DFT results

| Crystal | Space group | Case | Functional | Result |
|---|---|---|---|---|
| FeMgO10Ti4 | Amm2, #38 | at T = 300 K | r2SCAN+U | median free path (heat carriers) 59 nm; median speed (heat carriers) 3.9 km/s; median lifetime (heat carriers) 11 ps |
| Al4O15Sc2Sr6 | C2, #5 | at T = 300 K | r2SCAN meta-GGA | lattice thermal conductivity (a) 2.0 W/(m K); lattice thermal conductivity (b) 2.3 W/(m K); lattice thermal conductivity (c) 2.0 W/(m K) |